DFT results

With r2SCAN+SOC, we obtain for a neutral Cu-site vacancy (site 3 of 10) in Ag1 Cu19 [P-1, triclinic] (40-atom cell, Ag-rich) (remark: doubtful: it includes the strain energy of another functional's geometry) a formation energy of 1.20 eV. Calculations on Co1 Mo2 Ni1 Ti4 [I4/mmm, tetragonal] with EAM (force field) yield an elastic Debye temperature of 396.6 K. Calculations on Al8 Ca1 Mg3 [P3m1, trigonal] with HSE12s yield a density of states within about 0.4 eV of the Fermi level of 0.384 states/eV per atom. Calculations on La3 P2 S1 [P-3m1, trigonal] with WC (remark: doubtful: it includes the strain energy of another functional's geometry) yield a formation energy of -1.87 eV per atom.